DFT results

HfO(ClO2)2 [C2/m] | HSE06, on the structure from r2SCAN | electronic permittivity in HSE06: 2.35